DFT results

crystal  case  theory  remark  change in transition-state energy from the clean surface, with both energies relative to the gas [eV]
step HCOOH* + Cl* → HCOO* + HCl* on Mo(110) with a preadsorbed Cl coverage of 8.0 nm⁻²  surface cell area 1.12 nm²  r2SCAN+rVV10//rev-vdW-DF2  the same calculation in rev-vdW-DF2 missed its lab check on clean surfaces' barriers; the barrier may be far too high, as the path may not begin at the reactant's lowest pose; the layer rearranges into a higher form than its reference, and a lower one may exist; it binds differently on the clean surface  2.32
RuO3* → RuO2* + O* on Ru(0001) precovered with 3.9 C/nm²  surface cell area 1.02 nm²  optB88-vdW//rev-vdW-DF2  the same calculation in rev-vdW-DF2 missed its lab check on clean surfaces' barriers; the search may have missed a lower arrangement of the layer  0.78
reaction Ir(EtCp)(chd)* → Ir(EtCp)* + chd* on Ir(111) precovered with 1.2 (EtCp) per nm²  1.61 nm² cell, chd: 1,3-cyclohexadiene  rev-vdW-DF2  this method missed its lab check on clean surfaces' barriers; the clean surface's value is doubtful; it binds differently on the clean surface  2.30